First-principles data

Task: estimate the r2SCAN meta-GGA result for a Ga vacancy near the interface of Si3N4 on the polar faces of Al0.25Ga0.75N (5.8 Å into the Al0.25Ga0.75N from interface 1, the metal face, (0001), of Al0.25Ga0.75N against Si3N4, at a site bonded to 4 N) (remark: one site in one model; a metastable level in HSE06; the defect moves or rebonds away from this site; the same calculation in HSE06 missed its lab check).
Answer: thermodynamic charge transition level ε(+3/+2) referenced to the Al<sub>0.25</sub>Ga<sub>0.75</sub>N valence band maximum 0.52 eV, thermodynamic charge transition level ε(+2/+1) referenced to the Al<sub>0.25</sub>Ga<sub>0.75</sub>N valence band maximum 0.37 eV and thermodynamic charge transition level ε(+1/0) referenced to the Al<sub>0.25</sub>Ga<sub>0.75</sub>N valence band maximum 0.01 eV

Q: What does transition-state theory on r2SCAN+rVV10 give for the reaction N-H* + WF6 → N-WF5* + HF (first ligand exchange) on GaN(10-10) slab whose top Ga atoms each carry one NH<sub>2</sub> and whose top N atoms each carry one H (in-plane supercell area of 0.99 nm²) (remark: this method missed its lab check on barriers; other bonds change too)?
A: The log10(k<sub>f</sub>/s⁻¹) at 100 °C starting from the adsorbed pre-reaction complex is 1.6, the log10(k<sub>f</sub>/s⁻¹) at 200 °C starting from the adsorbed pre-reaction complex is 4.0, the log10(k<sub>f</sub>/s⁻¹) at 300 °C starting from the adsorbed pre-reaction complex is 5.6 and the log10(k<sub>f</sub>/s⁻¹) at 400 °C starting from the adsorbed pre-reaction complex is 6.8.

Q: What does DFT-LDA give for Hf<sub>0.5</sub>Zr<sub>0.5</sub>O<sub>2</sub>:(Sr,W) in the polar Pca2₁ phase, on 3.12% and 3.12% of cation sites respectively (zero external stress, single Hf<sub>15</sub>Zr<sub>15</sub>SrWO<sub>64</sub> SQS cell, concerted ferroelectric switching via tetragonal geometry) (remark: not checked against measurements; probably an upper bound)?
A: The energy barrier to polarisation reversal, ΔE<sub>b</sub> is 44.4 meV per formula unit.

Q: What does r2SCAN meta-GGA give for cobalt disilicide (CoSi<sub>2</sub>) in Fm-3m, no. 225 (C1 (fluorite) structure, fully relaxed tensile deformation in the [211] direction) (remark: past the first instability in r2SCAN)?
A: The lateral strain normal to both the tensile axis and [01-1] at 10% elongation is 0.1 %, the lateral strain normal to both the tensile axis and [01-1] at 11.2% elongation is 0.3 %, the lateral strain normal to both the tensile axis and [01-1] at 11.9% elongation is 0.2 %, the lateral strain normal to both the tensile axis and [01-1] at 12.5% elongation is 0.1 %, the lateral strain normal to both the tensile axis and [01-1] at 13.8% elongation is 0.1 % and the lateral strain normal to both the tensile axis and [01-1] at 15% elongation is 0.0 %.